CsCl-type rubidium iodide (Pm-3m), (110) surface plane, 12.3 Å thick film by PBEsol => mean nearest-neighbour (NN) spacing 3.728 Å, slab thickness between the outermost nuclei 9.281 Å, separation of the closest pair of atoms 3.700 Å
TiNbCu2 (P2/m), (100) surface, 14.4 Å film by PBEsol => mean nearest-neighbour (NN) spacing 2.614 Å, slab thickness between the outermost nuclei 12.52 Å, separation of the closest pair of atoms 2.553 Å
CoFe2Pt (Pmmm), (110) surface plane, 4.2 Å thick film by PBEsol => mean nearest-neighbour (NN) spacing 2.387 Å, slab thickness between the outermost nuclei 2.285 Å, separation of the closest pair of atoms 2.333 Å
Mg2HgZn2Te5 (R3m), (11-20) surface, 4.5 Å film by PBE => mean nearest-neighbour (NN) spacing 2.668 Å, slab thickness between the outermost nuclei 3.029 Å, separation of the closest pair of atoms 2.595 Å
Co (cobalt), slab model of the (001) surface, thickness ≈ 14 Å, Rh substituted for the outermost Co by PBEsol => mean nearest-neighbour (NN) spacing 2.450 Å, thickness t measured between outermost atomic centres 12.42 Å, separation between a replacement atom and the closest atom in the rest of the thin film 2.560 Å
NiPdSi2 (Pmn2_1), (100) surface plane, 10.2 Å thick film by PBEsol => mean nearest-neighbour (NN) spacing 2.298 Å, slab thickness between the outermost nuclei 8.398 Å, separation of the closest pair of atoms 2.206 Å
B2 MnV, (110) surface plane, 4.0 Å thick film by LDA (remark: doubtful) => mean nearest-neighbour (NN) spacing 2.279 Å, slab thickness between the outermost nuclei 1.911 Å, separation of the closest pair of atoms 2.279 Å
ThCr2Si2-type BaCo2As2 (I4/mmm), (101) surface, 11.4 Å film by PBE => mean nearest-neighbour (NN) spacing 2.476 Å, slab thickness between the outermost nuclei 10.22 Å, separation of the closest pair of atoms 2.217 Å
HfTiO4, (100) film, about 12 Å thick (on the ordered crystal's own axes), with Se for the outermost O by PBEsol => mean nearest-neighbour (NN) spacing 1.954 Å, thickness t measured between outermost atomic centres 12.01 Å, separation between a replacement atom and the closest atom in the rest of the thin film 2.489 Å
NiFe (R-3m), (10-10) surface, 5.8 Å film by PBE => mean nearest-neighbour (NN) spacing 2.450 Å, slab thickness between the outermost nuclei 4.897 Å, separation of the closest pair of atoms 2.434 Å
CHfMoN (P3m1), (11-20) surface plane, 8.9 Å thick film by PBEsol => mean nearest-neighbour (NN) spacing 2.103 Å, slab thickness between the outermost nuclei 7.598 Å, separation of the closest pair of atoms 1.982 Å
Pb5S4Se (R-3m), (11-20) surface plane, 8.4 Å thick film by PBEsol => mean nearest-neighbour (NN) spacing 2.740 Å, slab thickness between the outermost nuclei 6.330 Å, separation of the closest pair of atoms 2.720 Å
AlAs3Ga4P2 (R3m), (11-20) surface plane, 3.9 Å thick film by LDA => mean nearest-neighbour (NN) spacing 2.327 Å, slab thickness between the outermost nuclei 2.549 Å, separation of the closest pair of atoms 2.264 Å
NiW2 (I4/mmm), (100) surface plane, 8.0 Å thick film by PBEsol => mean nearest-neighbour (NN) spacing 2.555 Å, slab thickness between the outermost nuclei 6.073 Å, separation of the closest pair of atoms 2.520 Å
AsIn2P (I-42d), (110) surface plane, 4.3 Å thick film by PBE => mean nearest-neighbour (NN) spacing 2.549 Å, slab thickness between the outermost nuclei 2.834 Å, separation of the closest pair of atoms 2.514 Å
CN4Nb5 (I4/m), (110) surface plane, 19.7 Å thick film by PBEsol => mean nearest-neighbour (NN) spacing 2.124 Å, slab thickness between the outermost nuclei 18.70 Å, separation of the closest pair of atoms 1.996 Å